compound & space group & functional & interband ε2 (0.5 eV) & interband ε2 (0.75 eV) & interband ε2 (1 eV) & interband ε2 (1.25 eV) & interband ε2 (1.5 eV) & interband ε2 (2 eV) \\
\hline
AlZnV2 & P4/mmm, #123 & r2SCAN & 23 & 8.7 & 15 & 20 & 20 & 27 \\